Computed values

rev-vdW-DF2 predicts that the band of the Si-O stretch of OH bonded to Hf and Si (mixed with the motion of the slab's own bonds; one mode per cell) at the reacting site after the step Hf-O-H* + SiCl4 → Hf-O-SiCl3* + HCl (earlier: HfCl4 binds at O-H and loses Cl as HCl, then H2O replaces the grafted group's Cl with OH, releasing HCl (three times)) on (101)-oriented alpha-cristobalite SiO2 with 4.9 Q3 Si-OH surface sites per nm² (1.6 nm² surface cell) (remark: the product may have lower forms) has a mean length of the stretching bonds of 1.686 Å. rev-vdW-DF2 predicts that the band of the antisymmetric Si-H stretch of SiH3 bonded to Ge (2 modes per cell) at the reacting site after the step SiH3Cl(g) → SiH3* + Cl* (at neighbouring atoms of two dimers in one row (bare Ge and bare Ge)) on Si(001)-(2×1) slab with the remaining surface sites passivated by hydrogen (2.4 nm² surface cell) (remark: the product may have lower forms) has a mean length of the stretching bonds of 1.493 Å.